A (11$\bar{2}$0)-oriented surface of Hf$_{4}$Sb$_{2}$AsP in P$\bar{3}$m1, trigonal (7.6 Å film) was studied in HISS, where its electronic density of states near the Fermi level (within about 0.2 eV) equals 0.390 states/eV per atom.